| formula | system | method | maximum Hirshfeld spin population on a single O atom | F Hirshfeld spin population |
|---|---|---|---|---|
| gaseous ReO3F⁻ | doublet, anion of: fluorotrioxorhenium | ωB97X-D3(BJ) | 0.10 | 0.07 |